Calculated properties

[r²SCAN] MgIn5S8 (space group F-43m): interband imaginary permittivity ε″ at 0.5 eV = 6.8, interband imaginary permittivity ε″ at 0.75 eV = 0.07, interband imaginary permittivity ε″ at 1 eV = 0.24, interband imaginary permittivity ε″ at 1.25 eV = 0.14, interband imaginary permittivity ε″ at 1.5 eV = 0.16, interband imaginary permittivity ε″ at 2 eV = 0.00
[r²SCAN] B2 NdZn: interband imaginary permittivity ε″ at 3 eV = 13, interband imaginary permittivity ε″ at 5 eV = 4.5
[r²SCAN] B2 TiPt (space group #221): interband imaginary permittivity ε″ at 3 eV = 8.4, interband imaginary permittivity ε″ at 5 eV = 12
[r²SCAN] Sr4InGa3 (space group #25): interband imaginary permittivity ε″ at 3 eV = 6.8, interband imaginary permittivity ε″ at 5 eV = 5.0